compound; symmetry; theory; result
monoclinic Cs₄Y₂O₄(O₂); C2/m; r2SCAN shifted to the HSE06 gap; "refractive index at 589 nm for light polarized at 27° to a 1.84; b-axis refractive index at 589 nm 1.85; RI at 589 nm (42° from the c axis) 1.92"
orthorhombic BaZnSe₂; Pnma; r2SCAN+rVV10 shifted to the HSE06 gap; "refractive index at 589 nm for light polarized along a 2.46; b-axis refractive index at 589 nm 2.50; RI at 589 nm (along c) 2.44"
monoclinic PdS₂O₇; P2₁/c; r2SCAN shifted to the HSE06 gap; "refractive index at 589 nm for light polarized at 44° to a 1.76; b-axis refractive index at 589 nm 1.78; RI at 589 nm (13° from the c axis) 1.80"
orthorhombic Cs₃AuCl₂; Immm; r2SCAN+rVV10 shifted to the HSE06 gap; "refractive index at 589 nm for light polarized along a 1.85; b-axis refractive index at 589 nm 1.87; RI at 589 nm (along c) 1.84"
orthorhombic RbBrO₄; Pnma; r2SCAN shifted to the HSE06 gap; "refractive index at 589 nm for light polarized along a 1.65; b-axis refractive index at 589 nm 1.63; RI at 589 nm (along c) 1.64"
orthorhombic Mn(SO₂)₂(AsF₆)₂; Fdd2; r2SCAN+U shifted to the HSE06 gap; "refractive index at 589 nm for light polarized along a 1.52; b-axis refractive index at 589 nm 1.54; RI at 589 nm (along c) 1.48"
rhombohedral CaY₂HfO₆; R3; r2SCAN shifted to the HSE06 gap; "ordinary refractive index at 589 nm 1.95; RI at 589 nm (along c) 1.91"
CsCuIF; P3m1; r2SCAN+rVV10 shifted to the HSE06 gap; "ordinary refractive index at 589 nm 2.06; RI at 589 nm (along c) 1.78"